Formula; Case; Functional; Distance between Er and its nearest neighbor Te in the 0 charge state [Å]; Er displacement from the ideal lattice site, charge state 0 [Å]
α-Sb2Te3; point defect Er_Sb; DFT-HSE06; 3.04; 0.13